Calculated properties

Formula & Case & Functional & Remark & Result \\
\hline
Zr solute atom in the Σ9 (221)/[1-10] symmetric tilt GB of face-centred cubic Rh & Rh substitutional site, 0.6 Å off the boundary plane, 1 solute/0.87 nm² & DFT-r2SCAN & this method missed its lab check & segregation energy from a substitutional site in bulk Rh (negative if bound) 0.23 eV \\
Sn at the Rh(111)/TaN(0001) coincidence interface with Ta-terminated WC-type TaN & substitution at the most compressed Rh site, coverage one solute per 1.00 nm², 16 and 13 surface cells matched, relative rotation 13.9°, TaN strained 1.5% and 1.5% & DFT-r2SCAN & not checked against measurements; an idealized interface, with no sites tried inside the TaN & segregation energy from a substitutional site in bulk Rh (negative if bound) 0.05 eV \\
W at the coincidence interface of Rh(111) with TiN(001) & one solute atom per 1.00 nm², matched at 16:11 surface cells, rotated by 4.3°, TiN strained by 2.4% and -0.8% & RPBE & not checked against measurements; an idealized interface, with no sites tried inside the TiN & segregation energy from a substitutional site in bulk Rh (negative if bound) (most stable site) -0.13 eV \\